First-principles data

Cs5NaH4F2 (Cmmm) was studied in LDA, where its me* equals 0.86 m_e.